| Formula | Symmetry | System | Theory | Remark | Result |
|---|---|---|---|---|---|
| Ca2MnNi3As4 | C222 | La substituting for Ca, 1 in 6 | r2SCAN | - | density of states within about 0.4 eV of the Fermi energy 0.394 states/eV per atom; spin polarization around the Fermi energy 9.91 %; net μ_spin per cell 11.7 μ_B; largest local spin magnetic moment μ_spin 3.885 μ_B |
| ZnCd₂BeS₄(112̄0) surface | R3m, No. 160 | 7.7 Å thick layer | HSE06 | - | theoretical minimum direct band gap 3.144 eV |
| ZnCo₂Zr | P4/mmm, No. 123 | neutral Co vacancy, 32 atoms per supercell | OFR2 | - | density of states within about 0.4 eV of the Fermi energy 0.457 states/eV per atom |
| Zn₂AuZr(110) surface | Fm3̄m, No. 225 | 4.5 Å thick layer | HSE06 | doubtful: it includes the strain energy of another functional's geometry | γ_surf 1.07 J/m² |
| Pb₈Se₃Te₄S | Pm, No. 6 | - | LDA | doubtful: it includes the strain energy of another functional's geometry | ΔH_f -0.39 eV atom⁻¹ |
| Pd₂AgCo₃Sb₆ | R3̄, No. 148 | - | r2SCAN | - | density 8.987 g/cm³; mean NN distance 2.596 Å; lattice constant a 6.941 Å; unit-cell edge length c 16.32 Å; mean bond length at the Pd site for 8-fold coordination 2.771 Å; mean bond length at the Ag site for 8-fold coordination 2.808 Å |
| Cd₃Pb₄S₇ | Cm, No. 8 | neutral Cd vacancy (site 3 of 3), 42 atoms per supercell, pure elements as reference | PBEsol | - | defect formation energy 2.20 eV |
| V₂NbC₂ | R3̄m, No. 166 | neutral vanadium vacancy, 35 atoms per supercell | r2SCAN | - | density of states within about 0.4 eV of the Fermi energy 0.492 states/eV per atom |